DFT results

| crystal | symmetry | functional | computed band gap [eV] |
|---|---|---|---|
| Bi2Ta4P3 | P63/mmc, no. 194 | HSE06 | 0.00 |